* 4H-SiC, As-Si pair (As$_{\mathrm{Si}}$–Si$_{\mathrm{C}}$), 4H polytype, charge 0, spin 1/2, on the hexagonal site of C and the quasi-cubic site of Si, about Cs symmetry, nucleus: C with 4 Si at 1.89 Å, 3.56 Å from the atom with the most spin, mean of 2 alike: r²SCAN on HSE06 geometries (remark: this charge is never the stable one; in a test radical the isotropic part was over 25% off the all-electron value) isotropic ¹³C hyperfine coupling constant 26.7 MHz, ¹³C anisotropic hyperfine parameter b (A∥ = a + 2b) 0.19 MHz
* diamond (C), Be-C pair (Be$_{\mathrm{C}}$–C$_{\mathrm{i}}$), charge -1, spin 1/2, about C1 symmetry, nucleus: C with 4 C at 1.44 to 1.57 Å, 2.26 Å from the atom with the most spin: PBEsol on HSE06 geometries (remark: this charge is never the stable one) isotropic ¹³C hyperfine coupling constant 66.0 MHz, ¹³C anisotropic hyperfine parameter b (A∥ = a + 2b) 4.88 MHz, site spin magnetisation (Voronoi-cell integration) 0.039 electrons